{"formula": "triclinic KPH", "sg": "No. 1", "case": "+3% uniaxial strain along [100], other dimensions held", "xc": "HSE06", "remark": "doubtful", "direction-averaged hole mass mh (harmonic mean) [m₀]": 2.103}
{"formula": "tetragonal Fe2Co3Cu3", "sg": "No. 115", "xc": "EAM (force field)", "C44 [GPa]": 89.94, "Poisson's ratio νH in the Hill approximation": 0.329, "aggregate compressional wave velocity VP [km/s]": 4.763, "isotropic aggregate VS [km/s]": 2.407, "Debye temperature ΘD from the average sound velocity [K]": 355.1}
{"formula": "CsNa2VSe4", "sg": "I-42m", "xc": "PBEsol", "electron band mass [m₀]": 0.90}
{"formula": "Y2AsSb", "sg": "P3m1", "case": "at 6 GPa", "xc": "r2SCAN", "DOS near EF (about ±0.2 eV) [states/eV per atom]": 0.146}
{"formula": "rhombohedral Hf3Ru4Zn", "sg": "No. 166", "xc": "PBEsol", "D_calc [g cm⁻³]": 13.31, "mean nearest-neighbour distance [Å]": 2.659, "length of lattice vector a [Å]": 4.476, "average distance from the Hf site to its first coordination shell [Å]": 2.871}
{"formula": "orthorhombic CoNiAl3", "sg": "No. 44", "case": "+0.5% biaxial strain in the (100) plane", "xc": "PBEsol", "volume per atom [Å3/atom]": 13.0}
{"formula": "trigonal Cd3SeTe2", "sg": "No. 164", "xc": "LDA (VWN)", "DOS near EF (about ±0.2 eV) [states/eV per atom]": 0.432}
{"formula": "orthorhombic ZnPt4Ni2Pd2", "sg": "No. 44", "case": "on the lattice of MgPt4Ni2Pd2", "xc": "r2SCAN", "DOS near EF (about ±0.2 eV) [states/eV per atom]": 0.685, "spin polarisation of the electronic states near the Fermi level [%]": -29.25, "largest local magnetic moment (spin contribution) [μ_B]": 1.054}